DFT results

intermetallic Ba4PtAu in P4/mmm / DFT-r2SCAN / wavelength (dip in reflectance) 480 nm / reflectance (dip in reflectance) 11 %
intermetallic Sc5HfRu6 in Immm / DFT-r2SCAN / permittivity at 633 nm (ε1) 6.9 / permittivity at 633 nm (ε2) 9.1
thallium silver iodide TlAgI3 in P21/m / r2SCAN+rVV10 / states at Fermi level with spin-orbit coupling 0.46 per eV per atom
ScZrPt4Ga2 in P-6m2 / DFT-r2SCAN / states at Fermi level with spin-orbit coupling 0.50 per eV per atom